Formula	Case	Functional	Mean atomic charge of Hf from Bader analysis [e]	Mean atomic charge of O from Bader analysis [e]	Mean atomic charge of N from Bader analysis [e]	Mean atomic charge of H from Bader analysis [e]
monoclinic HfO2:(N,H) (P21/c, N on 3.12% and H on 3.12% of anion sites)	no external stress, supercell composition Hf32O60N2H2	r2SCAN+rVV10	2.70	-1.36	-1.77	-0.63